Calculated properties

We ran optB88-vdW//r2SCAN+rVV10 on the reaction Ru(EtCp)2 → C14H17Ru* + H* (by C-H scission, on the surface's metal atoms; Ru(EtCp)2 = bis(ethylcyclopentadienyl)ruthenium) at a full inhibitor layer of octylphosphonic acid (bound by OctPO3H2 → PC8H18O3* + ½ H2; 5.0 per nm²), less one molecule per cell, on clean TiN (100) facet (simulation cell cross-section 1.78 nm²) (remark: not checked against measurements; a lower path may exist; from a constrained structure, not a true saddle) and found that its TS energy relative to separated reactants is 2.81 eV and its ΔE_TS = E_TS(with inhibitor) − E_TS(without inhibitor), best site on each surface is 2.60 eV. We ran transition-state theory on rev-vdW-DF2//r2SCAN+rVV10 on the reaction MoCl5 → MoCl4* + Cl* at a full inhibitor layer of acetone (bound by acetone → C3H5O* + ½ H2; 4.7 per nm²) on bare W(110) slab (1.48 nm² supercell, gas pressure 10 Pa) (remark: not checked against measurements; an unconfirmed saddle; each molecule is taken to wait as the bound ion; the adsorbed precursor is ionized, so this holds only at about one per cell; the inhibitors move aside, over an unknown barrier; with estimated vibrations) and found that its decadic logarithm of the rate coefficient in s⁻¹ for reaction out of the adsorbed state at 400 °C is 6.8.